DFT results

Zn2SiO4-III (applied [001]–[010] shear of +1.5%) was studied in DFT (r2SCAN), where its total energy per atom referenced to zero strain equals 0.369 meV/atom and its σ_shear equals 0.637 GPa.
LaMnAs in P4/nmm was studied in DFT (LDA), where its computed E_gap equals 0.00 eV.
Within DFT (r2SCAN), Ta5NbN6 in Imm2 is found to have a density of 13.17 g/cm^3, a nearest-neighbor distance averaged over all atoms of 2.086 Å, a lattice parameter a of 5.815 Å, a b-axis lattice constant of 9.014 Å, a unit-cell edge length c of 5.204 Å and a ⟨d_NN⟩ (Nb site, 3-fold coordination) of 2.056 Å.
Within PET-MAD-S 1.6 (machine-learned potential), HfTaV in Imma is found to have a G_Hill of 59.57 GPa, an E_Hill of 155.2 GPa, a VRH Poisson's ratio of 0.303, a polycrystalline P-wave velocity of 4.098 km s⁻¹, a transverse wave speed c_T in a polycrystalline solid of 2.180 km s⁻¹ and a Debye temperature from elastic constants of 276.1 K.